When the Ca-Ir-Al compound Ca$_3$Ir$_2$Al$_2$ [Pbcm] is calculated with DFT-r2SCAN, the total DOS at the Fermi energy calculated with SOC is 0.45 per eV per atom and the spin-orbit-corrected cohesive energy E$_{coh}$ is 4.34 eV atom⁻¹.
When platinum copper silicide (PtCuSi) [Pnma] is calculated with DFT-r2SCAN, the total DOS at the Fermi energy calculated with SOC is 0.28 per eV per atom and the spin-orbit-corrected cohesive energy E$_{coh}$ is 4.94 eV atom⁻¹.